Calculated properties

At the GGA-PBEsol level, the (001) InAu$_5$Pd$_6$ surface in Immm (film 12.5 angstroms in thickness) shows a surface energy σ of 1.50 J/m^2.
At the MACE-MPA-0 (machine-learned potential) level, the (10$\bar{1}$0) CdSr$_2$O$_3$ surface in P$\bar{3}$m1 (film 9.2 angstroms in thickness) shows a surface energy σ of 1.15 J/m^2.
According to HSE, the (11-20) surface of Mg3Ni2In2 in R-3m (11.2 Å film) (remark: doubtful: it includes the strain energy of another functional's geometry) has a surface energy σ of 1.03 J/m^2.
According to MS-PBEl, the (100) Ir$_2$NbTiY surface in I$\bar{4}$m2 (film 6.5 angstroms in thickness) (remark: doubtful: it includes the strain energy of another functional's geometry) has a surface energy σ of 2.03 J/m^2.
According to mBEEF, the (100) Pd$_2$Nb surface in I4/mmm (film 10.0 angstroms in thickness) (remark: doubtful: it includes the strain energy of another functional's geometry) has a surface energy σ of 2.37 J/m^2.
According to GGA-PBEsol, the (110) Ga$_4$Co$_5$Mn surface in P4/mmm (film 4.0 angstroms in thickness) has a surface energy σ of 1.97 J/m^2.
According to HISS, the (11$\bar{2}$0) BiRbF$_6$ surface in R$\bar{3}$ (film 11.7 angstroms in thickness) (remark: doubtful: it includes the strain energy of another functional's geometry) has a surface energy σ of 0.07 J/m^2.
According to optPBE-vdW, the (100) PdSrSi$_3$ surface in I4mm (film 6.4 angstroms in thickness) (remark: doubtful: it includes the strain energy of another functional's geometry) has a surface energy σ of 0.92 J/m^2.
According to HSE, the (010) MoSc$_5$N$_6$ surface in C2/m (film 4.7 angstroms in thickness) (remark: doubtful: it includes the strain energy of another functional's geometry) has a surface energy σ of 2.94 J/m^2.
According to MS-PBEl, the (110) AlZnPdTi surface in F$\bar{4}$3m (film 10.9 angstroms in thickness) (remark: doubtful: it includes the strain energy of another functional's geometry) has a surface energy σ of 1.42 J/m^2.
At the r²SCAN level, the (010) surface of Fe2Pt2PdNi in Cm (3.8 Å film) shows a surface energy σ of 2.10 J/m^2.
According to LDA, the (110) Fe$_2$NbTi$_3$ surface in P4/mmm (film 8.3 angstroms in thickness) (remark: doubtful: it includes the strain energy of another functional's geometry) has a surface energy σ of 2.63 J/m^2.
According to HSE12, the (001) Al$_2$MnGe surface in Cmcm (film 3.9 angstroms in thickness) (remark: doubtful: it includes the strain energy of another functional's geometry) has a surface energy σ of 1.36 J/m^2.
At the LDA level, the (100) InAuPd$_4$ surface in C2/m (film 16.8 angstroms in thickness) (remark: doubtful: it includes the strain energy of another functional's geometry) shows a surface energy σ of 1.93 J/m^2.
According to HSE, the (101) Ga$_2$Ca$_3$O$_6$ surface in I4/mmm (film 3.7 angstroms in thickness) has a surface energy σ of 0.81 J/m^2.
At the r²SCAN level, the (101) CaBa$_5$ surface in P4/mmm (film 13.7 angstroms in thickness) shows a surface energy σ of 0.39 J/m^2.
At the r²SCAN level, the (100) Pt$_3$Co$_4$ surface in I4/mmm (film 6.6 angstroms in thickness) shows a surface energy σ of 2.09 J/m^2.
According to SevenNet-0 (machine-learned potential), the (10-11) surface of VMo6 in R-3m (7.5 Å film) has a surface energy σ of 3.03 J/m^2.
According to GGA-PBEsol, the (001) SnRu$_6$Hf$_5$ surface in Immm (film 13.6 angstroms in thickness) has a surface energy σ of 2.74 J/m^2.
According to GGA-PBEsol, the (10-10) surface of Ti3Pd4In2 in P-3m1 (15.4 Å film) has a surface energy σ of 1.68 J/m^2.
At the HSE12s level, the (100) Al$_2$BP$_3$ surface in Imm2 (film 3.6 angstroms in thickness) (remark: doubtful: it includes the strain energy of another functional's geometry) shows a surface energy σ of 0.75 J/m^2.
According to GGA-PBEsol, the (10$\bar{1}$0) GaIr$_3$Sc$_2$ surface in P$\bar{3}$m1 (film 7.6 angstroms in thickness) has a surface energy σ of 2.29 J/m^2.
At the HSE level, the (11$\bar{2}$0) CoAuIn$_2$Sb$_2$ surface in R$\bar{3}$m (film 6.7 angstroms in thickness) (remark: doubtful: it includes the strain energy of another functional's geometry) shows a surface energy σ of 0.68 J/m^2.
At the AM05 level, the (10$\bar{1}$1) ScYO$_3$ surface in R$\bar{3}$ (film 18.2 angstroms in thickness) (remark: doubtful: it includes the strain energy of another functional's geometry) shows a surface energy σ of 1.68 J/m^2.